At the r²SCAN+U level, CrVO3 in R-3 shows a bulk elastic modulus of 229 GPa.
At the DFT (r2SCAN) level, CuAgZnAl in P4mm shows a bulk elastic modulus of 116 GPa.
According to DFT (r2SCAN), GdNiBi in F-43m has a bulk elastic modulus of 85 GPa.
At the DFT (r2SCAN) level, LaMgIr in Pnma shows a bulk elastic modulus of 83 GPa.
According to DFT (r2SCAN), HfCoP in Pnma has a bulk elastic modulus of 220 GPa.
At the DFT (r2SCAN) level, GaZr2(PO4)3 in R-3c shows a bulk elastic modulus of 120 GPa.
At the DFT (r2SCAN) level, SrIr2P2 in P3221 shows a bulk elastic modulus of 143 GPa.
At the DFT (r2SCAN) level, Ti3Ta2Nb7 in Immm shows a bulk elastic modulus of 160 GPa.
According to DFT (r2SCAN), Ca4Y3ScSe8 in R-3m has a bulk elastic modulus of 66 GPa.
According to DFT (r2SCAN), Ti2NiB2 in Cmmm has a bulk elastic modulus of 213 GPa.
At the DFT (r2SCAN) level, Fe2Co3Ge in P-3m1 shows a bulk elastic modulus of 206 GPa.
According to DFT (r2SCAN), Sc6Al2N in Fm-3m has a bulk elastic modulus of 83 GPa.
According to r²SCAN+U, La2MnAlO6 in P4/mmm has a bulk elastic modulus of 199 GPa.
At the DFT (r2SCAN) level, orthorhombic Zr2WO4(PO4)2 shows a bulk elastic modulus of 67 GPa. Experimentally, it has a bulk modulus of 61.3 GPa (298 K).
At the DFT (r2SCAN) level, SrRuGa3 in C2/m shows a bulk elastic modulus of 86 GPa.
According to DFT (r2SCAN), LaY2Ag2Al7 in R-3m has a bulk elastic modulus of 89 GPa.